Computed values

[r2SCAN+U] monoclinic SrCoRuO3(O2) (#14): crystal density = 5.51 g/cm3, formation energy with respect to competing phases = 190 meV atom⁻¹
[r2SCAN+U] hexagonal barium nickel oxide BaNiO3 (#185): crystal density = 6.12 g/cm3, formation energy with respect to competing phases = -69 meV atom⁻¹
[r2SCAN meta-GGA] tetragonal Ag2CdSiSe4 (#121): crystal density = 5.43 g/cm3, formation energy with respect to competing phases = 17 meV atom⁻¹, atomisation energy per atom = 3.14 eV per atom
[r2SCAN+rVV10] cubic Ba3SbO (#221): crystal density = 5.89 g/cm3, formation energy with respect to competing phases = 29 meV atom⁻¹, atomisation energy per atom = 4.27 eV per atom, N(EF) = 0.51 per eV per atom
[HSEsol] InAsS (P21/m): crystal density = 5.77 g/cm3, formation energy with respect to competing phases = 63 meV atom⁻¹
[r2SCAN meta-GGA] orthorhombic Ba2Hg3Tl3 intermetallic (#38), non-spin-polarized: crystal density = 9.65 g/cm3, atomisation energy per atom = 1.88 eV per atom, N(EF) = 0.721 per eV per atom
[r2SCAN+rVV10] BiRhTe (Pca21): crystal density = 10.45 g/cm3, formation energy with respect to competing phases = 6 meV atom⁻¹, atomisation energy per atom = 4.06 eV per atom; vs expt.: BiRhTe (pyrite type): density 10.61 g/cm³ (298 K, X-ray density)
[r2SCAN meta-GGA] cubic antiperovskite Mg3SbN: crystal density = 4.21 g/cm3, formation energy with respect to competing phases = -37 meV atom⁻¹